{"formula": "orthorhombic LiZn3Ga", "sg": "Cmcm", "case": "pair: Ga Zn", "xc": "PET-MAD, in a cluster expansion on structures that the potential relaxed and DFT didn't", "energy of ordering from the cluster expansion of a machine-learned force field [meV atom⁻¹]": 13}
{"formula": "hexagonal Ta2FeAl3", "sg": "P6_3/mmc", "case": "pair: Al Fe", "xc": "PET-OMATPES, in a cluster expansion on structures that the potential relaxed and DFT didn't", "energy of ordering from the cluster expansion of a machine-learned force field [meV atom⁻¹]": 4}